DFT results

r²SCAN with semicore states predicts that an In atom (bonded to 6 O at 2.13 to 2.21 Å) in amorphous form of InGaZnO4 (defect-free quenched configuration #6) (remark: such values missed their lab check, which had only other elements; a learned potential made the glass) has a C_Q(¹¹⁵In) of 92 MHz.
r²SCAN gives an In atom (bonded to 6 O; 3.55 Å from the defect) at an O vacancy holding two H (charge 0; as two H on metals; the missing O was bonded to 3 In and 1 Ga; nearest metals Ga at 1.9 Å, In at 2.3 Å, In at 2.6 Å, In at 2.6 Å and Ga at 3.3 Å) in a-InGaZnO (In:Ga:Zn = 2:1:2) (remark: such values missed their lab check, which had only other elements; a learned potential made the glass) a C_Q(¹¹⁵In) of -84 MHz and a quadrupolar asymmetry parameter ηQ of 0.62.